When Fe7Sc3B2 (#166) is calculated with DFT (r2SCAN), the Sc 3d orbital occupancy per atom is 1.9, the Sc 3d-band center vs. EF (occupied states) is -1.94 eV, the Fe 3d orbital occupancy per atom is 6.8, the Fe 3d-band center vs. EF (occupied states) is -2.62 eV, the B 2p orbital occupancy per atom is 2.8 and the B 2p-band center vs. EF (occupied states) is -4.04 eV.

When HfLaAs2 (#166) is calculated with DFT (r2SCAN), the As 4p orbital occupancy per atom is 3.8 and the As 4p-band center vs. EF (occupied states) is -3.30 eV.

When In3AuNi2Y3 (#189) is calculated with DFT (r2SCAN), the Y 4d orbital occupancy per atom is 2.1, the Y 4d-band center vs. EF (occupied states) is -2.03 eV, the Ni 3d orbital occupancy per atom is 8.9, the Ni 3d-band center vs. EF (occupied states) is -1.54 eV, the Au 5d orbital occupancy per atom is 9.5 and the Au 5d-band center vs. EF (occupied states) is -5.27 eV.

We ran DFT (r2SCAN) on CsO2 (#12) and found that its Cs 5p orbital occupancy per atom is 5.9, its band center ε_5p − E_VBM of occupied Cs states is -8.36 eV, its O 2p orbital occupancy per atom is 4.3 and its band center ε_2p − E_VBM of occupied O states is -4.50 eV.